Calculated properties

amorphous In-Ga-O with In:Ga = 1:2, O atom (bonded to 2 In and 1 Ga; 1.61 Å from the defect) at interstitial H (charge +1; as a hydroxyl; nearest metals Ga at 2.5 Å, In at 2.6 Å, In at 2.6 Å, In at 2.9 Å and In at 2.9 Å) | HSE06 on r2SCAN geometries (remark: such values missed their lab check; a learned potential made the glass; includes a lasting rearrangement of the glass) | C_Q(¹⁷O): 4.64 MHz
InGaZnO4 quenched into the amorphous state at 3 K ps⁻¹, O atom (bonded to 3 Ga at 1.83 to 2.29 Å), defect-free, quenched sample 1 | HSE06 on r2SCAN geometries (remark: such values missed their lab check; a learned potential made the glass; the sign means little, as η is near 1) | C_Q(¹⁷O): 4.66 MHz
amorphous 2:2:1 indium-gallium-zinc oxide, O atom (bonded to 1 In, 2 Ga and 1 Zn at 1.86 to 2.18 Å), defect-free, quenched sample 1 | HSE06 on r2SCAN geometries (remark: such values missed their lab check; a learned potential made the glass) | C_Q(¹⁷O): -3.41 MHz
amorphous 2:1:3 indium-gallium-zinc oxide, O atom (neighbours Ga at 1.88 Å (which has 5 O), Zn at 2.02 Å (5 O), In at 2.21 Å (6 O), In at 2.38 Å (4 O); 3.44 Å from the defect) at an O vacancy (charge 0; the missing O was bonded to 1 In, 1 Ga and 2 Zn; nearest metals Zn at 1.7 Å, In at 1.7 Å, Ga at 2.0 Å, Zn at 2.4 Å and Zn at 3.5 Å) | HSE06 on r2SCAN geometries (remark: such values missed their lab check; a learned potential made the glass; it may ionize in a larger cell; includes a lasting rearrangement of the glass) | C_Q(¹⁷O): -3.53 MHz | electric field gradient asymmetry parameter: 0.57
amorphous 3:1:2 indium-gallium-zinc oxide, O atom (bonded to 3 In and 1 Zn at 2.14 to 2.21 Å), defect-free, quenched sample 4 | r2SCAN with semicore states (remark: such values missed their lab check; a learned potential made the glass) | C_Q(¹⁷O): -2.79 MHz
amorphous In-Ga-O with In:Ga = 3:1, O atom (bonded to 2 In and 2 Ga at 1.88 to 2.44 Å), defect-free, quenched sample 1 | r²SCAN (remark: such values missed their lab check; a learned potential made the glass) | C_Q(¹⁷O): -2.28 MHz | electric field gradient asymmetry parameter: 0.79
amorphous 4:2:3 indium-gallium-zinc oxide, O atom (bonded to 1 Ga and 3 Zn; 3.11 Å from the defect) at an O vacancy holding one H (charge +1; as H on metal; the missing O was bonded to 1 In, 1 Ga and 2 Zn; nearest metals Zn at 1.9 Å, Zn at 2.0 Å, Ga at 2.9 Å, Ga at 3.0 Å and In at 3.7 Å) | r²SCAN (remark: such values missed their lab check; a learned potential made the glass; includes a lasting rearrangement of the glass) | C_Q(¹⁷O): 4.94 MHz | electric field gradient asymmetry parameter: 0.60
amorphous 3:1:1 indium-gallium-zinc oxide, O atom (bonded to 3 In at 2.06 to 2.14 Å), defect-free, quenched sample 1 | r²SCAN (remark: such values missed their lab check; a learned potential made the glass) | C_Q(¹⁷O): 5.07 MHz | electric field gradient asymmetry parameter: 0.57